Computed values

clean TiN(100) surface, surface Ti atom (bonded to H and 5 N; level with the adsorbate-free surface's top heavy atom) beside the adsorbed product of the step H2O → OH* + H* (H2O dissociates at a bond to H), coverage 0.86 per nm²
functional: r2SCAN on r2SCAN+rVV10 geometries
remark: the product may have lower forms
ground-state q_Bader(Ti): 1.88 e
Bader charge of Ti with the core hole (hole charge included): 1.50 e

RhAl intermetallic [Pm-3m], Ti diffusion via vacancies, on Al's site, paired with a vacancy of Al
functional: r²SCAN
Bader charge on Ti at the saddle point: 1.49 e
m_Ti at the TS: 0 μB
V_rel (saddle point): 2.7 Å³
shortest Ti-Rh interatomic distance at the saddle point: 2.32 angstrom